{"formula": "BaHgPdF6", "sg": "C2", "xc": "r²SCAN", "mean atoms-in-molecules (AIM) charge on Ba [e]": 1.78, "mean atoms-in-molecules (AIM) charge on Hg [e]": 1.16, "mean atoms-in-molecules (AIM) charge on Pd [e]": 1.13, "mean atoms-in-molecules (AIM) charge on F [e]": -0.68}
{"formula": "MgZr5N6", "sg": "C2/m", "xc": "r²SCAN", "mean atoms-in-molecules (AIM) charge on Mg [e]": 1.73, "mean atoms-in-molecules (AIM) charge on Zr [e]": 2.05, "mean atoms-in-molecules (AIM) charge on N [e]": -1.99}
{"formula": "Sc12HfIn3", "sg": "P4/mmm", "xc": "r²SCAN", "mean atoms-in-molecules (AIM) charge on Sc [e]": 0.87, "mean atoms-in-molecules (AIM) charge on Hf [e]": -2.74, "mean atoms-in-molecules (AIM) charge on In [e]": -2.38}
{"formula": "Rb2SrPu2O7", "sg": "Aem2", "xc": "r²SCAN+U", "mean atoms-in-molecules (AIM) charge on Rb [e]": 0.85, "mean atoms-in-molecules (AIM) charge on Sr [e]": 1.63, "mean atoms-in-molecules (AIM) charge on Pu [e]": 2.57, "mean atoms-in-molecules (AIM) charge on O [e]": -1.21}
{"formula": "BaAuZn", "sg": "P63/mmc", "xc": "r²SCAN", "mean atoms-in-molecules (AIM) charge on Ba [e]": 1.26, "mean atoms-in-molecules (AIM) charge on Au [e]": -1.19, "mean atoms-in-molecules (AIM) charge on Zn [e]": -0.07}
{"formula": "TlTh2(PO4)3", "sg": "C2/c", "xc": "r²SCAN", "mean atoms-in-molecules (AIM) charge on Tl [e]": 0.86, "mean atoms-in-molecules (AIM) charge on Th [e]": 2.95, "mean atoms-in-molecules (AIM) charge on P [e]": 3.87, "mean atoms-in-molecules (AIM) charge on O [e]": -1.53}
{"formula": "Y2Hf4Al3C3", "sg": "C2/c", "xc": "r²SCAN", "mean atoms-in-molecules (AIM) charge on Y [e]": 1.69, "mean atoms-in-molecules (AIM) charge on Hf [e]": 1.56, "mean atoms-in-molecules (AIM) charge on Al [e]": -1.02, "mean atoms-in-molecules (AIM) charge on C [e]": -2.19}
{"formula": "CaBi2O4", "sg": "R-3m", "xc": "r²SCAN+rVV10", "mean atoms-in-molecules (AIM) charge on Ca [e]": 1.65, "mean atoms-in-molecules (AIM) charge on Bi [e]": 1.74, "mean atoms-in-molecules (AIM) charge on O [e]": -1.28}
{"formula": "La2IrAgAl", "sg": "P21/m", "xc": "r²SCAN", "mean atoms-in-molecules (AIM) charge on La [e]": 1.35, "mean atoms-in-molecules (AIM) charge on Ir [e]": -2.10, "mean atoms-in-molecules (AIM) charge on Ag [e]": -1.53, "mean atoms-in-molecules (AIM) charge on Al [e]": 0.92}
{"formula": "Mg3Ga4Al", "sg": "Pmma", "xc": "r²SCAN", "mean atoms-in-molecules (AIM) charge on Mg [e]": 1.53, "mean atoms-in-molecules (AIM) charge on Ga [e]": -1.22, "mean atoms-in-molecules (AIM) charge on Al [e]": 0.27}
{"formula": "RhPtZnAl", "sg": "F-43m", "xc": "r²SCAN", "mean atoms-in-molecules (AIM) charge on Rh [e]": -1.02, "mean atoms-in-molecules (AIM) charge on Pt [e]": -1.68, "mean atoms-in-molecules (AIM) charge on Zn [e]": 0.58, "mean atoms-in-molecules (AIM) charge on Al [e]": 2.12}
{"formula": "FePd6Au3", "sg": "P21/m", "xc": "r²SCAN", "mean atoms-in-molecules (AIM) charge on Fe [e]": 0.86, "mean atoms-in-molecules (AIM) charge on Pd [e]": -0.09, "mean atoms-in-molecules (AIM) charge on Au [e]": -0.11}